{"compound": "Mo3 Ni1 Zr2", "space_group": "#166", "method": "r2SCAN+rVV10", "D(E) averaged from about 0.2 eV below to about 0.2 eV above EF [states/eV per atom]": 0.992}
{"compound": "A15-type V₃Ge", "method": "HSE06", "D(E) averaged from about 0.2 eV below to about 0.2 eV above EF [states/eV per atom]": 0.997}